Calculated properties

Crystal, Space group, System, Functional, Result
ZrSn2Se3S3, -, sheet, MACE-MPA-0+D3(BJ) (machine-learned potential), heat of formation -0.7 eV per atom
InGaTe2, P4/mmm, -, r2SCAN meta-GGA, electronic DOS in a window of about ±0.4 eV centered on the Fermi energy 0.380 states/eV per atom